Computed values

- Zr3NbAs4 (space group Pm-3m): r²SCAN shear modulus 67 GPa, Young's modulus E 171 GPa
- TlCoRhO4 (space group P21/m): r²SCAN B0 81 GPa
- CsBaMgF5 (space group P4/nmm): r2SCAN+rVV10 shear modulus 27 GPa, Young's modulus E 70 GPa
- Ti20PtCu16P24Te8 (space group P-3m1), (0001) surface: r²SCAN E_surf 0.2 J m-2
- PaNiRhGa2 (space group P4/nmm): r²SCAN theoretical VBM–CBM gap 0.0 eV
- Ba3PoS2 (space group P63/mmc), V(S)⁰: r2SCAN+rVV10 M_tot(with vacancy) − M_tot(pristine) 0.00 Bohr magnetons
- ordered W0.5Mo0.5O3(010) surface (space group Pmn21): band alignment in G0W0 (on r2SCAN's bands) G0W0 electron affinity of the most stable surface 6.35 eV
- Mg2Co5SiB2 (space group P4/mbm), (110) surface, no spin: r²SCAN electron work function 4.4 eV
- MgBe2(PO4)2 (space group R3): HSE cell volume per atom 11 A^3/atom
- RhPd3Si2 (space group Pmc21): r²SCAN shear modulus 55 GPa, Young's modulus E 149 GPa
- PrMgPt (space group P-62m): r²SCAN volumetric mass density 8.68 g/cm³, decomposition energy (negative if stable) -45 meV/atom, N(EF) 0.79 per eV per atom
- RbCa8Ga9Ta2WSi6O42 (space group C2): GGA-PBEsol net spin moment 0.0 μB/atom